DFT results

r2SCAN meta-GGA gives Mo3Rh2Co [P-6m2] (at 2 GPa) a near-Fermi-level density of states (DOS, window half-width ≈ 0.2 eV) of 0.942 states/eV per atom, a spin polarization near the Fermi level of -4.65 % and a largest on-site spin moment of 1.237 Bohr magnetons.